DFT results

Calculations on the Pt-O pair (Pt on Ni's site and O off-centre on a vacant Ni site) in NiSi in Pnma (MnP type structure, 96-site supercell, 3.42 Å apart, on lattice sites 3.34 Å apart, sharing 1 host neighbour, O beside 3 Si) with DFT (r2SCAN) yield a minimum O-Si distance of 1.74 Å and a displacement of O from the ideal lattice site of 1.13 Å.